Simulation summary

The Mg_i defect in wurtzite GaN was studied in DD-RSH-CAM + a hydrogenic model with r2SCAN's band mass (remark: a lower state may be missing; this method missed its lab check), where its (+/2+) level relative to the valence band maximum equals 3.52 eV, its (+/2+) level's depth below the conduction band minimum equals 0.11 eV, its (0/+) level relative to the valence band maximum equals 3.61 eV and its (0/+) level's depth below the conduction band minimum equals 0.03 eV.
aqueous [Ti(C6H8N3O2)(OH)3] (distorted octahedral, singlet, ligand bound by 1 amine N, 1 carboxyl O and 1 ring N, protonated at ring N; ligand, in any protonation state: L-histidinate) was studied in ωB97M-V/SMD//B3LYP-D4 with no outer waters, where its highest occupied molecular orbital (HOMO) energy equals -8.938 eV, its lowest virtual orbital energy ε_L (possibly a diffuse state) equals 0.602 eV, its continuum solvation energy equals -162.8 kJ/mol and its electric dipole moment equals 14.17 D.
Within rev-vdW-DF2, the surface reaction CH3CH2CH2CH2_ads → CH3CH2CHCH2_ads + H_ads on single-crystal Rh(111) (remark: this method missed its lab check) is found to have an activation barrier relative to the adsorbed reactant of 0.32 eV.
atomic F adsorbed on α-cristobalite SiO2(101) with 4.9 NH2 per nm² (coverage 0.61 per nm²) was studied in ωB97M-V//r2SCAN+rVV10 (remark: not checked against measurements; the surface is metastable, as it has a lower form; at best metastable, as a reacted form is lower in r2SCAN+rVV10), where its adsorption energy E_ads (negative = exothermic) equals -1.41 eV and its adsorption energy using one-half the total energy of free F2 as the zero equals -0.59 eV.